r2SCAN+rVV10 predicts that NaAgBiBr5 (C2/c) has an energy above the convex hull of 51 meV atom⁻¹, an atomisation energy per atom of 2.70 eV/atom, a ρ_calc of 4.92 g cm⁻³ and a formation energy per atom including spin-orbit coupling of -0.872 eV/atom.